Within r2SCAN, SrLaPd4 (100) (F-43m, cubic) (terminated by half a layer of La over 2 Pd) is found to have a surface formation energy of 0.89 J m⁻².
CuBS2 (10-1) (P21, monoclinic) (terminated by Cu over S) was studied in r2SCAN, where its surface formation energy equals 0.45 J m⁻².
Within r2SCAN, the (10-11) surface of Zr5GeSb3 (P63/mcm) (ending in half a plane of Zr2Ge over Sb) is found to have a surface formation energy of 1.35 J m⁻².
A (100)-oriented surface of baryte (BaSO4) (terminated by O (out of 3 O) over S, 2 O (out of 3 O), BaO, BaO and 3 O) was studied in r2SCAN, where its surface formation energy equals 0.69 J m⁻².
The (0001) surface of ZrPt3Al2 (P63/mmc) (ending in half a plane of Pt over Al) was studied in r2SCAN, where its surface formation energy equals 1.78 J m⁻².
Within r2SCAN, Ca4Bi6O13 (120) (Amm2, orthorhombic) (terminated by 3 O over Ca) is found to have a surface formation energy of 0.66 J m⁻².
Within r2SCAN+U+rVV10, a (10-1)-oriented surface of NH4V(NH3)O(PO4) (P21, monoclinic) (terminated by HO over N) is found to have a surface formation energy of 0.32 J m⁻².
bilayer nickelate La3Ni2O6 (101) (terminated by NiO over O) was studied in r2SCAN, where its surface formation energy equals 1.04 J m⁻².
Within r2SCAN+rVV10, the (001) surface of Ba3Si2As4 (C2/c) (ending in Si over As) is found to have a surface formation energy of 0.49 J m⁻².
Ba3Ga2N4 (111) (Pnna, orthorhombic) (terminated by Ba over Ga and N) was studied in r2SCAN, where its surface formation energy equals 0.71 J m⁻².
Within r2SCAN, LaAg2Si2 (101) (I4/mmm, tetragonal) (terminated by half a layer of La over Ag) is found to have a surface formation energy of 1.29 J m⁻².
Ba2LaTaO6 (001) (C2/m, monoclinic) (terminated by half a layer of La over O) was studied in r2SCAN, where its surface formation energy equals 1.26 J m⁻².
Within r2SCAN, Ba2Mg3Si4 (20-1) (C2/m, monoclinic) (terminated by Mg over Si and 2 Si) is found to have a surface formation energy of 0.70 J m⁻².
Within r2SCAN+rVV10, chalcopyrite ZnSnSb2 (101) (terminated by half a layer of Sb over Zn) is found to have a surface formation energy of 0.72 J m⁻².
Within r2SCAN, Fe5Co6Al (011) (Immm, orthorhombic) (terminated by half a layer of Al over Co) is found to have a surface formation energy of 2.89 J m⁻².
Ca2SiO4 (011) (P21/c, monoclinic) (terminated by CaO over Ca) was studied in r2SCAN, where its surface formation energy equals 0.93 J m⁻².
Fe2Co3Ni2 (001) (C2/m, monoclinic) (terminated by half a layer of Co over Fe) was studied in r2SCAN, where its surface formation energy equals 2.69 J m⁻².
Within r2SCAN, the (111) surface of Cr3RhN (Pm-3m) (ending in half a plane of N over Cr3Rh) is found to have a surface formation energy of 2.21 J m⁻².
AgB4O6F (001) (C2, monoclinic) (terminated by O over BO) was studied in r2SCAN, where its surface formation energy equals 0.09 J m⁻².
Within r2SCAN+rVV10, MnPd2O6 (0001) (P-31m, trigonal) (terminated by 3 O over MnPd2) is found to have a surface formation energy of 0.22 J m⁻².
BaIr2B2 (103) (I4/mmm, tetragonal) (terminated by half a layer of Ba over B) was studied in r2SCAN, where its surface formation energy equals 1.44 J m⁻².
ZnTe (10-12) (P6422, hexagonal) (terminated by ZnTe over ZnTe and ZnTe) was studied in r2SCAN+rVV10, where its surface formation energy equals 0.39 J m⁻². As measured, ZnTe (F-43m) has a surface energy of 0.56 J/m² ((110) face, fracture energy, fracture experiments).
Within r2SCAN, Ba4YPt3O12 (010) (C2/m, monoclinic) (terminated by 2 O over 2 O and Ba4YPt3O4) is found to have a surface formation energy of 1.22 J m⁻².
YB6 (100) (Pm-3m, cubic) (terminated by half a layer of Y over B) was studied in r2SCAN, where its surface formation energy equals 2.11 J m⁻².